Computed values

Calculations on an O atom (bonded to 2 Ga and 2 Zn; to 2 Ga and 1 Zn without the defect; 2.63 Å from the defect) at interstitial H (charge -1; as H on metal; nearest metals Zn at 1.5 Å, Ga at 2.5 Å, Ga at 2.7 Å, In at 2.9 Å and Ga at 3.0 Å) in a-InGaZnO4 cooled at a rate of 3 × 10¹² K/s with r2SCAN (remark: not checked against measurements; a learned potential made the glass; usually not the lowest form at this charge; includes a lasting rearrangement of the glass; without the cell's charged background, about 0.2 eV higher per unit of positive charge; with the core hole its sign may differ) yield an O 1s BE shift (initial state only) vs. mean O BE of the defect-free film of 0.61 eV and an initial-state chemical shift of the O 1s XPS binding energy from the same atom's defect-free value of 0.43 eV.